crystal	space group	case	theory	remark	result
α-cristobalite SiO$_{2}$(101) surface with 4.9 single silanol groups per nm²	-	C atom (in a molecule with no bond to the surface; bonded to H and 2 C; one of 5 alike) of intact adsorbed benzaldehyde, coverage 0.61 per nm²	r²SCAN ΔSCF on r²SCAN+rVV10 geometries	its lab check passed, but had no case like this	binding energy E$_{b}$ of the carbon 1s level with respect to the vacuum level of the surface without adsorbates (calibrated to one measured line) 290.56 eV
gas-phase reaction In(OiPr)3 + NH3 → In(NH2)(OiPr)2 + iPrOH	-	-	transition-state theory on r²SCAN-D4//PBE0-D3(BJ)	not checked against measurements; the saddle lies below the separated products; the reactants first form a complex; the barrier from the reactants' complex may be much higher	log10 k$_{eff}$ (s⁻¹) per molecule at 100 Pa co-reactant pressure and 200 °C 6.5; log10 k$_{eff}$ (s⁻¹) per molecule at 100 Pa co-reactant pressure and 300 °C 6.1; log10 k$_{eff}$ (s⁻¹) per molecule at 100 Pa co-reactant pressure and 400 °C 5.6
ligand exchange [WO$_{2}$(OH)$_{2}$(H$_{2}$O)$_{2}$] + C$_{6}$H$_{6}$O$_{2}$ → [WO(C$_{6}$H$_{4}$O$_{2}$)(OH)$_{2}$(H$_{2}$O)] + 2 H$_{2}$O in water	-	ligand, in any protonation state: catecholate	ωB97M-V/SMD//B3LYP-D4 with 12 explicit outer waters plus a DLPNO-CCSD(T) correction found without them	not checked against measurements, and ωB97M-V/SMD's mean absolute error on binding constants is 1.8 log units	log K at 25 °C 2.2
a single Rh adatom on bare θ-TaN(0001), ending in Ta	-	-	rev-vdW-DF2	the same calculation in r2SCAN+rVV10 missed its lab check on barriers	activation energy for adatom hopping along the easiest direction 0.465 eV
polar orthorhombic (Pca21) HfO$_{2}$ with Nd on 6.25% of the cation sites and compensating vacancies on 1.56% of the O sites	-	(001) film at +2% biaxial strain, one quasi-random Hf30Nd2O63 cell, single domain, axis 1 the long one and 3 along the polarization as counted from fluorite	r2SCAN meta-GGA	not checked against measurements	elastic modulus C11 166 GPa; elastic modulus C22 345 GPa; elastic modulus C33 339 GPa; elastic modulus C23 99 GPa; elastic modulus C13 41 GPa; elastic modulus C12 45 GPa
amorphous InGaZnO_x (In/Ga/Zn molar ratio 5/1/6)	-	O atom (neighbours Ga at 1.88 Å (which has 4 O), Zn at 2.02 Å (4 O), In at 2.15 Å (6 O), Zn at 2.19 Å (5 O)), defect-free, quenched sample 2	r²SCAN ΔSCF	not checked against measurements; a learned potential made the glass	E$_{B}$(O 1s) − ⟨E$_{B}$(O 1s, defect-free film)⟩ 0.21 eV
amorphous In-Ga-Zn oxide (In:Ga:Zn = 1:3:6)	-	O atom (neighbours Ga at 1.85 Å (which has 4 O), Ga at 1.86 Å (3 O), Zn at 1.89 Å (4 O); 3.05 Å from the defect) at an O vacancy holding one H (charge 0; as H on metal; the missing O was bonded to 2 Ga and 2 Zn; nearest metals Zn at 1.8 Å, Zn at 2.2 Å, Ga at 2.7 Å, Ga at 3.1 Å and Ga at 3.4 Å)	HSE06 on r²SCAN geometries	not checked against measurements; a learned potential made the glass; this form is never the stable one in HSE06	¹⁷O Fermi contact term -87.0 MHz; principal value of A(¹⁷O) with the smallest magnitude -75.0 MHz; principal ¹⁷O hyperfine coupling constant of intermediate magnitude -75.0 MHz; principal ¹⁷O hyperfine coupling constant of largest magnitude -111 MHz
N vacancy near the interface of a SiO$_{2}$ layer on top of Si$_{3}$N$_{4}$	-	0.7 Å into the amorphous Si3N4 from interface 1, at a site bonded to 3 Si	HSE06 hybrid DFT	one site in one model; a metastable level; the defect moves or rebonds away from this site; this method missed its lab check	Fermi level above the amorphous Si$_{3}$N$_{4}$ VBM at which charge states +1 and 0 have equal formation energy 3.44 eV; trap level (+1/0) below E$_{C}$ of a-Si$_{3}$N$_{4}$ 1.00 eV; Fermi level above the amorphous SiO$_{2}$ VBM at which charge states +1 and 0 have equal formation energy 5.86 eV; trap level (+1/0) below E$_{C}$ of a-SiO$_{2}$ 1.61 eV
the Σ83 (119)[1-10] symmetric tilt grain boundary in diamond-cubic Si	-	-	DFT (PBEsol)	not checked against measurements; a lower structure may exist; may depend on the cell's size	grain boundary energy 0.506 J/m²
Ir	#225	free-standing (111) slab, 3.11 nm thick,, 14 atomic layers, 300 K, current along [10-1], by projection on atomic spheres	r2SCAN meta-GGA	-	surface-state fraction G$_{SS}$/G of the ballistic conductance (states over 75% localised within 5 Å of the surface) 2 %
amorphous SiO$_{2}$ with one OH group per six Si atoms (Si$_{36}$O$_{75}$H$_{6}$ model)	-	reaction Si-OH + HCl → Si-Cl + H2O of one molecule with one Si-OH bond, at one 1.62 Å bond picked for a low transition state, with the attacked Si bonded to 4 O, and the leaving O to 1 H and 1 Si at an angle of 118° to the bond, with the molecule beside it, before it reacts	r²SCAN+rVV10	the glass is a bond-switching model	Si(attacked)–O(leaving) distance 1.64 Å; Si···Cl separation of the attacked centre and the guest molecule's Cl 4.64 Å; separation between the incoming molecule's Cl and the transferred H 1.30 Å; distance between the leaving O and the transferred H 1.91 Å
amorphous InGaZnO_x (In/Ga/Zn molar ratio 2/1/1)	-	O atom (bonded to 2 In and 2 Zn; 3.69 Å from the defect) at an O vacancy holding two H (charge +2; as one H on metal and a hydroxyl; the missing O was bonded to 3 In; nearest metals In at 1.9 Å, In at 2.1 Å, In at 2.3 Å, In at 3.1 Å and Ga at 3.3 Å)	r2SCAN meta-GGA	not checked against measurements; a learned potential made the glass; without the cell's charged background, about 0.2 eV higher per unit of positive charge; with the core hole its sign may differ	O 1s BE shift (initial state only) vs. mean O BE of the defect-free film 0.52 eV; initial-state O 1s core-level binding energy shift relative to the same atom in the defect-free structure -0.03 eV
initially bare GaAs(110), after adsorbing 5.9 Cl per nm²	-	reaction HCl(g) → Cl(surface) + 1/2 H2(g), 1.35 nm² cell	r²SCAN+rVV10	this method missed its lab check on metals; a rebuilt layer, which a real surface needn't reach	cumulative average reaction energy up to this coverage, starting from zero -1.05 eV
ionizing collision of an electron with a free NHF2 molecule producing NF2 + H⁺ + 2e	-	-	B2GP-PLYP-D3(BJ)//ωB97X-D3(BJ)	not checked against measurements	thermochemical threshold at 0 K 16.57 eV
the reaction Co(iPr-amd)2* → Co(CH3CH(CH3)NC(CH2)NCH(CH3)CH3)(iPr-amd)* + H* on Si-terminated CoSi2(111)	-	iPr-amd: N,N'-diisopropylacetamidinate	r²SCAN+rVV10//rev-vdW-DF2	the same calculation in rev-vdW-DF2 missed its lab check; may be bound too weakly, as this method favours another spin	transition-state energy relative to the adsorbed reactant 0.89 eV; apparent activation barrier, referenced to the gas-phase reactant -1.83 eV
a-InGaZnO$_{4}$ containing one V_O (cooling rate = 270 K/ps)	-	mean over samples	DD-PBE0 + transition-state theory with r²SCAN prefactors	a learned potential made the glass; not checked against measurements	log10 of the effective defect diffusivity in cm²/s at 100 °C, Fermi level at the conduction band minimum, including trapping at charge 0 -28.4; log10 of the effective defect diffusivity in cm²/s at 200 °C, Fermi level at the conduction band minimum, including trapping at charge 0 -22.5; log10 of the effective defect diffusivity in cm²/s at 300 °C, Fermi level at the conduction band minimum, including trapping at charge 0 -18.6; log10 of the effective defect diffusivity in cm²/s at 400 °C, Fermi level at the conduction band minimum, including trapping at charge 0 -15.9
fluorinated α-Al2O3(0001), with 15.3 F per nm²	-	ligand transfer F* + BCl3 → Cl* + BFCl2, which hands Cl to a top Al atom (originally bonded to 3 O and 3 F; already with 1 Cl in place of as many F), 1.37 nm² cell	r²SCAN+rVV10	a surface atom is also pulled from its site; the product has a lower form	Cl-Al distance of the newly formed bond in the product 2.18 Å
OH-terminated amorphous HfO$_{2}$ (6.7 OH nm⁻²)	-	C atom (bonded to H, 2 C and Mg; one of 6 alike) of intact adsorbed MgCp2, coverage 0.84 per nm²	HSE06 ΔSCF on r²SCAN+rVV10 geometries	its lab check passed, but had no case like this; one small patch, and a learned potential made the glass; partly dissociated, with a bond stretched by over 18%	binding energy E$_{b}$ of the carbon 1s level with respect to the vacuum level of the surface without adsorbates (calibrated to one measured line) 288.06 eV
W(110), with half a layer of O in threefold hollows (2×1)	-	reaction aniline → NHPh* + H* (by N-H scission, with the H going to the surface's O), 1.13 nm² cell	RPBE//r²SCAN+rVV10	not checked against measurements	reaction energy from the separated reactants to the adsorbed products, with the surface annealed 0.74 eV
surface step SiIOH(ads) → OH(ads) + SiI(ads) on CsCl-structured RuSi(110) with mixed Ru/Si termination	-	-	rev-vdW-DF2	the saddle has no imaginary mode on a rigid slab	breaking O-Si bond distance at the TS 3.24 Å; net atomic Bader charges summed over the adsorbate in the transition state -0.44 e; ZPE difference between transition state and initial state -0.01 eV
gas-phase dissociative electron attachment e⁻ + MoCp(CO)2(NO) → MoCp(CO)2⁻ + NO	-	-	ωB97M-V//ωB97X-D3(BJ)	not checked against measurements	thermochemical threshold at 0 K 1.63 eV
gaseous PtBr	-	name: platinum monobromide	r²SCAN-D4//ωB97X-D3(BJ)	not checked against measurements; includes a large, rough spin-orbit shift; an electronic state is unsure	E(neutral) − E(anion) at the anion's equilibrium geometry 2.16 eV
gas-phase reaction In(OEt)3 → In(OH)(OEt)2 + C2H4	-	-	ωB97M-V//PBE0-D3(BJ)	not checked against measurements	ΔH‡_298K for a single step 253.9 kJ mol⁻¹; activation Gibbs energy ΔG‡ at 298 K and 1 bar for a single step 251 kJ mol⁻¹; activation Gibbs energy ΔG‡ at 500 K and 1 bar for a single step 249 kJ mol⁻¹; activation Gibbs energy ΔG‡ at 700 K and 1 bar for a single step 247 kJ mol⁻¹
BaPt2Ga2	P21/c	r2SCAN structure, axes b < c < a	r²SCAN + Boltzmann transport with a constant relaxation time	this method missed its lab check on Hall coefficients for a constant mean free path; a component's sign depends on the scattering that is assumed; so anisotropic that a polycrystal's value can lie far from the mean	ordinary Hall coefficient R$_{0}$ in the weak-field limit at 295 K, averaged over directions (negative for electron-like carriers) 9.12 ×10⁻¹⁰ m³/C
gaseous MnCp(NH2)	-	name: amido(cyclopentadienyl)manganese	binary-encounter-Bethe (BEB) theory on Hartree-Fock orbitals with an ωB97M-V threshold	not checked against measurements; Hartree-Fock's electronic state may differ from DFT's	k$_{ion}$ (Maxwellian electrons, k$_{BT}$ = 2 eV) 8.4e-16 m³/s; k$_{ion}$ (Maxwellian electrons, k$_{BT}$ = 3 eV) 5e-15 m³/s; k$_{ion}$ (Maxwellian electrons, k$_{BT}$ = 5 eV) 2.6e-14 m³/s; k$_{ion}$ (Maxwellian electrons, k$_{BT}$ = 10 eV) 1.2e-13 m³/s
amorphous In-Ga-Zn oxide (In:Ga:Zn = 3:1:2)	-	In atom (neighbours O at 2.07, 2.10, 2.11, 2.21 and 2.41 Å; nearest metal Zn at 3.01 Å; 2.28 Å from the defect) at an O vacancy (charge +1; the missing O was bonded to 4 In; nearest metals In at 1.9 Å, In at 2.2 Å, In at 2.3 Å, In at 2.4 Å and Ga at 3.4 Å)	r2SCAN meta-GGA	a learned potential made the glass; it may ionize in a larger cell	l = 0 component of the spin population in the atom's PAW augmentation sphere 0.004 electrons; p-orbital spin population in the atom's PAW sphere 0.002 electrons; d contribution to the atomic spin moment inside the PAW sphere 0.003 electrons
the aqueous cleavage of the Si-O bond of Si-OH at a corner of the cage Si4O6, whose other corners bear H (a cluster model of SiO2) by HF with H3O⁺	-	3 further explicit waters, etchant at 1 mol/L, its parts already together, associative path	r²SCAN-D4/SMD//B3LYP-D4	this method missed its lab check	overall free-energy barrier ΔG‡ (25 °C, largest climb from the reactants or any earlier minimum) 46.1 kJ mol⁻¹; base-10 logarithm of the per-bond Eyring rate in s⁻¹ at 25 °C and a pre-associated etchant concentration of 1 mol L⁻¹ 4.7
gaseous MoCp2H	-	name: bis(cyclopentadienyl)hydridomolybdenum	binary-encounter-Bethe (BEB) theory on Hartree-Fock orbitals with an ωB97M-V threshold	not checked against measurements; Hartree-Fock's electronic state may differ from DFT's	k$_{ion}$ (Maxwellian electrons, k$_{BT}$ = 2 eV) 1.8e-15 m³/s; k$_{ion}$ (Maxwellian electrons, k$_{BT}$ = 3 eV) 9.7e-15 m³/s; k$_{ion}$ (Maxwellian electrons, k$_{BT}$ = 5 eV) 4.8e-14 m³/s; k$_{ion}$ (Maxwellian electrons, k$_{BT}$ = 10 eV) 2.1e-13 m³/s
gaseous Rh(hfac)(cod)	-	name: (1,5-cyclooctadiene)(hexafluoroacetylacetonato)rhodium	ωB97X-D3(BJ)	-	net Hirshfeld charge on the Rh atom 0.34 e; Hirshfeld charge on the hexafluoroacetylacetonato ligand -0.34 e; Hirshfeld charge on the 1,5-cyclooctadiene ligand 0.00 e
gaseous Si(nPr)	-	name: propylsilicon	ωB97M-V//ωB97X-D3(BJ)	-	multiplicity of the most stable spin state 2
bare (111) face of copper	-	reaction SiH4 → SiH3* + H*, 0.88 nm² cell, gas at 10 Pa	transition-state theory on r²SCAN+rVV10	this method missed its lab check on sticking probabilities; the saddle may be that of another motion	log10 of the reverse rate constant in s⁻¹ at 250 °C 8.0; log10 of the probability of reaction per gas-surface collision at 250 °C 0.0
ZrFCl$_{2}$⁺ + F dissociation pathway of isolated ZrF$_{2}$Cl$_{2}$⁺	-	-	ωB97M-V//ωB97X-D3(BJ)	not checked against measurements	D(0 K) 3.06 eV